Computed values

1. Sr2ZnCd3Pb2Si2 (space group C2): HSE06 volume 25.7 Å³ per atom
2. AgNiAu3Sn (space group R3m): r2SCAN (remark: doubtful: the cell and its end members may not have kept one structure) energy of mixing from AgNi4Sn and AgAu4Sn in the F-43m structure 26.62 meV/atom
3. Sc3NiAu2 (space group P4/mmm): PBEsol (remark: without LO-TO splitting) highest zone-center phonon frequency 260 cm⁻¹
4. LaCu2InO4 (space group P-3m1): AM05 elastic constant C13 87.64 GPa, elastic constant C33 239.1 GPa, elastic constant C44 11.26 GPa, Poisson's ratio (Hill average) 0.398, longitudinal speed of sound in a polycrystal 4.933 km/s, transverse speed of sound in a polycrystal 2.033 km/s
5. Hg2AsI2 (space group P-1), same cell size and shape as Hg2SbI2: DD-PBE0 calculated smallest direct gap 2.733 eV
6. HfTiMoNi (space group P4mm): PBEsol elastic constant C13 112.9 GPa, elastic constant C33 268.3 GPa, elastic constant C44 49.41 GPa, Poisson's ratio (Hill average) 0.351, longitudinal speed of sound in a polycrystal 4.875 km/s, transverse speed of sound in a polycrystal 2.333 km/s
7. Ba2SH2 (space group P-3m1): PET-OMAD-S (machine-learned potential) shear modulus (Hill average) 17.50 GPa, Young's modulus (Hill average) 45.14 GPa, elastic constant C11 58.53 GPa, elastic constant C12 21.75 GPa, elastic constant C13 26.15 GPa, elastic constant C33 57.21 GPa
8. GeSi7 (space group R3): PBEsol volume 18.3 Å³ per atom
9. TiNbAlC (space group P-6m2): PBEsol lowest optical phonon at the zone centre (negative if imaginary) 89.72 cm⁻¹, resistivity from phonons at 300 K (in the basal plane) 18.64 μΩ cm, resistivity from phonons at 300 K (along c) 37.58 μΩ cm, electron-phonon coupling constant λ 0.221, electrons' mean free path at 300 K 10.05 nm [experimental value: TiNbAlC (P63/mmc): resistivity 78 μΩ cm (300 K)]
10. Ag2CdGeS3Se (space group Cm): HSE06 lowest optical phonon at the zone centre (negative if imaginary) 39.08 cm⁻¹
11. tungsten semicarbide (space group R-3m): GAM lowest optical phonon at the zone centre (negative if imaginary) 128.4 cm⁻¹
12. RbScC2O6 (space group R-3): r2SCAN+D3(BJ) (remark: without LO-TO splitting) highest zone-center phonon frequency 1428 cm⁻¹
13. CuAgCdSiS2Te2 (space group C2): HSE06 calculated band gap 1.06 eV
14. BaScAl (space group P4/nmm): HSE06 density of states within about 0.2 eV of the Fermi level 0.323 states/eV per atom, shear modulus (Hill average) 19.37 GPa, Young's modulus (Hill average) 48.10 GPa, elastic constant C11 70.91 GPa, elastic constant C12 5.46 GPa, elastic constant C13 21.47 GPa
15. MgZn5S3Se3 (space group P3m1): PET-MAD-S 1.6+D3(BJ) (machine-learned potential) formation energy -1.05 eV per atom
16. In5PSb4 (space group R3m), +3% biaxial strain parallel to (0001), zero out-of-plane strain: HSE06 calculated band gap 0.00 eV
17. Ge3Si2C (space group P3m1), (10-10) plane strained biaxially by +0.5%: r2SCAN (remark: without LO-TO splitting) highest zone-center phonon frequency 742 cm⁻¹
18. Na2SrSbF (space group P4/mmm), same cell size and shape as Na2SrBiF: HSE06 calculated smallest direct gap 1.635 eV
19. Zn7SeTe6 (space group R3m): LDA calculated smallest direct gap 0.719 eV
20. WMnAl (space group I4mm): TM volume 13.3 Å³ per atom
21. In2Al2N3As (space group P-4m2): r2SCAN density of states within about 0.2 eV of the Fermi level 0.267 states/eV per atom
22. TiIn3 (space group I4/mmm): HSE06 elastic constant C13 44.68 GPa, elastic constant C33 142.9 GPa, elastic constant C44 43.01 GPa, Poisson's ratio (Hill average) 0.268, longitudinal speed of sound in a polycrystal 4.320 km/s, transverse speed of sound in a polycrystal 2.433 km/s
23. MgCd2ZnO4 (space group Pmm2): r2SCAN (remark: doubtful) hole mass (harmonic mean over directions) 0.515 m_e
24. TiMoPtCu (space group Pmmm): PBEsol calculated band gap 0.00 eV
25. Cr2AlB (space group P6_3/mmc), +1.6% uniaxial deformation along [11-20]: HLE17 density of states within about 0.2 eV of the Fermi level 0.845 states/eV per atom
26. YGaO3 (space group R32): PBEsol mean electron effective mass 0.36 electron masses
27. Ca4Te3O (space group Pm-3m): PBEsol0 (remark: doubtful: it includes the strain energy of another functional's geometry) energy of mixing from CaO and CaTe in the Fm-3m structure 449.6 meV/atom
28. cobalt monoboride (space group Cmcm): TM (remark: doubtful: it includes the strain energy of another functional's geometry) formation energy -0.44 eV per atom
29. Sr5Se3STe (space group Cm): r2SCAN hole mass (harmonic mean over directions) 0.481 m_e, highest zone-centre vibration of the computed cell 204.3 cm⁻¹, energy of mixing from Sr5Se4Te and Sr5S4Te in the I4/m structure 3.113 meV/atom
30. BaSrLaRuO6 (space group R3), +1.5% uniaxial deformation along [11-20]: MACE-MPA-0 (machine-learned potential) (remark: not the ground state; without LO-TO splitting) highest zone-center phonon frequency 691 cm⁻¹
31. Ca2SnSe4 (space group Pbam): r2SCAN+D3(BJ)-ATM mean electron effective mass 0.29 electron masses
32. TiIrCoAl (space group F-43m), at 16 GPa: MS-PBEl net magnetic moment 0.25 μB per atom